According to RPBE on r2SCAN+rVV10 geometries, a wurtzite-phase Ga$_{0.67}$Sc$_{0.33}$N (0001) layer between two grounded Al-terminated RhAl (001) contacts (8 cation layers thick, ordered alloy with zigzag minority-cation chains, CsCl-type RhAl strained to match the film, abrupt interfaces, single domain) (remark: the same calculation in r2SCAN+rVV10 missed its lab check; includes any change in the interface's bonding) has an n-type SBH difference between polarization states (away from minus toward the electrode) of -1.14 eV.

At the RPBE on r2SCAN+rVV10 geometries level, a wurtzite-phase Al$_{0.75}$Y$_{0.25}$N (0001) layer between two grounded Zr-terminated ZrN (111) contacts (t$_{FE}$ = 8 cation layers, ordered alloy (minority-cation zigzag chains), B1-ZrN strained to match the FE, single domain, abrupt electrode/FE interfaces) (remark: the same calculation in r2SCAN+rVV10 missed its lab check; carriers spilled into the film in r2SCAN+rVV10, so barriers and fields reflect a pinned band edge, not the interface; includes any change in the interface's bonding) shows an n-type SBH difference between polarization states (away from minus toward the electrode) of -1.60 eV.

According to LDA on r2SCAN+rVV10 geometries, a zero-bias junction of FE HfO$_2$(001) (Pca2_1) with Ti-terminated TiN(111) on both sides (8 cation planes thick, rock-salt TiN strained to fit the film, abrupt single-domain model, polarization counted from cubic fluorite, with 1/2 O removed and 1/2 N added for each outermost cation at its top interface, at the top electrode) (remark: the same calculation in r2SCAN+rVV10 missed its lab check; a band edge is near the Fermi level in r2SCAN+rVV10, so carriers may spill into the film; electrons in the film probably pin an interface's barrier; includes any change in the interface's bonding) has an n-type SBH difference between polarization states (away from minus toward the electrode) of 1.03 eV.

At the PBEsol with a finer k-mesh on r2SCAN+rVV10 geometries level, the Al(111)/w-AlN(0001)/Al(111) capacitor in short circuit (ferroelectric: 12 cation layers, single domain, electrodes: FCC Al strained to the ferroelectric, interfaces: abrupt) (remark: the same calculation in r2SCAN+rVV10 missed its lab check; an electrode reconstructed; includes any change in the interface's bonding) shows an n-type SBH difference between polarization states (away from minus toward the electrode) of -0.11 eV.

At the r2SCAN+rVV10 level, a Pca2_1 Hf$_{0.5}$Zr$_{0.5}$O$_2$(111) ferroelectric capacitor with Ir(111) electrodes under short-circuit boundary conditions (6 cation planes thick, ordered alloy, fcc Ir strained to fit the film, abrupt single-domain model, polarization counted from cubic fluorite, with 1/2 O added and 1/2 H added for each outermost cation at its top interface, at the top electrode) (remark: this method missed its lab check; includes any change in the interface's bonding) shows an n-type SBH difference between polarization states (away from minus toward the electrode) of -0.35 eV and an effective screening length λ$_{eff}$ of -0.043 Å.

At the r2SCAN+rVV10 level, the Mo/o-ZrO$_2$/Mo stack in short circuit ((001)-oriented Pca2_1 film, (110)-oriented metal) (8 cation planes thick, bcc Mo strained to fit the film, abrupt single-domain model, polarization counted from cubic fluorite, with 1 O added for each outermost cation at its top interface, at the bottom electrode) (remark: this method missed its lab check; includes any change in the interface's bonding) shows an n-type SBH difference between polarization states (away from minus toward the electrode) of 0.00 eV and an effective screening length λ$_{eff}$ of 0.000 Å.

At the RPBE on r2SCAN+rVV10 geometries level, the Al(111)/w-Al$_{0.86}$B$_{0.14}$N(0001)/Al(111) capacitor in short circuit (8-cation-layer monodomain film, zigzag-chain ordering of the minority cation, abrupt interfaces, face-centered cubic aluminum strained to match) (remark: the same calculation in r2SCAN+rVV10 missed its lab check; the electrode is strained by up to 5.2%; an electrode reconstructed; includes any change in the interface's bonding) shows an n-type SBH difference between polarization states (away from minus toward the electrode) of -0.03 eV.

At the LDA on r2SCAN+rVV10 geometries level, a shorted capacitor of polar (Pca21) Hf0.5Zr0.5O2 (001) between Rh(111) electrodes (8 cation planes thick, ordered alloy, fcc Rh strained to fit the film, abrupt single-domain model, polarization counted from cubic fluorite) (remark: the same calculation in r2SCAN+rVV10 missed its lab check; the electrode is strained by up to 5.4%; includes any change in the interface's bonding) shows an n-type SBH difference between polarization states (away from minus toward the electrode) of -0.53 eV.

At the r2SCAN+rVV10 level, the Pt(111)/w-Al$_{0.86}$B$_{0.14}$N(0001)/Pt(111) capacitor in short circuit (8-cation-layer monodomain film, zigzag-chain ordering of the minority cation, abrupt interfaces, face-centered cubic platinum strained to match) (remark: this method missed its lab check; an electrode reconstructed; includes any change in the interface's bonding) shows an n-type SBH difference between polarization states (away from minus toward the electrode) of 0.05 eV and an effective screening length λ$_{eff}$ of 0.001 Å.

At the LDA on r2SCAN+rVV10 geometries level, a Pca21 ZrO$_2$(001) capacitor with LaO-terminated LaNiO$_3$(001) electrodes under short-circuit boundary conditions (8 cation planes, Pm-3m perovskite LaNiO$_3$ strained to fit the film, abrupt monodomain, fluorite (cubic) polarization reference) (remark: the same calculation in r2SCAN+rVV10 missed its lab check; the electrode is strained by up to 5.7%; an electrode reconstructed; includes any change in the interface's bonding) shows an n-type SBH difference between polarization states (away from minus toward the electrode) of 0.36 eV.

According to RPBE on r2SCAN+rVV10 geometries, a shorted capacitor of polar (Pca21) Hf0.5Zr0.5O2 (001) on Ti-ended TiN(111) and under Nb-ended NbN(111) (8 cation planes thick, ordered alloy, rock-salt TiN and rock-salt NbN strained to fit the film, abrupt single-domain model, polarization counted from cubic fluorite, at the bottom electrode) (remark: the same calculation in r2SCAN+rVV10 missed its lab check; an electrode reconstructed; a band edge may be pinned at the Fermi level; electrons in the film probably pin an interface's barrier; includes any change in the interface's bonding) has an n-type SBH difference between polarization states (away from minus toward the electrode) of 0.42 eV.

According to PBEsol with a finer k-mesh on r2SCAN+rVV10 geometries, a RuAl(110)/Pca2_1-Hf$_{0.5}$Zr$_{0.5}$O$_2$(001)/RuAl(110) heterostructure under short-circuit boundary conditions (8 cation planes thick, ordered alloy, CsCl-type RuAl strained to fit the film, abrupt single-domain model, polarization counted from cubic fluorite, with 1/2 O added for each outermost cation at its top interface, at the top electrode) (remark: the same calculation in r2SCAN+rVV10 missed its lab check; includes any change in the interface's bonding) has an n-type SBH difference between polarization states (away from minus toward the electrode) of -0.05 eV.